{"formula": "TlGe₃SbTe₅", "sg": "R3m, No. 160", "xc": "the study of doping limits (r2SCAN+rVV10, against HSE06's band edges)", "n-type Fermi-level limit below EC [eV]": 0.59, "p-type doping limit above the VBM [eV]": -0.14}
{"formula": "Sn₁₆In₃₁CuSe₁₆", "sg": "P2, No. 3", "xc": "r2SCAN+rVV10", "atomic volume [Å^3/atom]": 32.0}